DFT results

Calculations on the transition state of the gas-phase protolysis WH2Cp2 + H2O2 → WH(OOH)Cp2 + H2 (on the S = 0 spin surface) with ωB97X-D3(BJ) yield a breaking tungsten–hydrogen bond distance of 2.31 Å, a MBO of the breaking W–H bond of 0.31, a breaking hydrogen–oxygen bond distance of 1.43 Å, a MBO of the breaking H–O bond of 0.19, a r(W–O) for the bond being formed of 2.65 Å and a Mayer bond order of the incipient W···O bond of 0.33. With ωB97X-D3(BJ), we obtain for the transition state of the gas-phase insertion WH2Cp2 + SiF2 → WH(SiHF2)Cp2 (on the S = 0 spin surface) a breaking tungsten–hydrogen bond distance of 2.13 Å, a MBO of the breaking W–H bond of 0.27, a r(W–Si) for the bond being formed of 2.74 Å, a Mayer bond order of the incipient W···Si bond of 0.79, a r(Si–H) for the bond being formed of 1.63 Å and a Mayer bond order of the incipient Si···H bond of 0.64.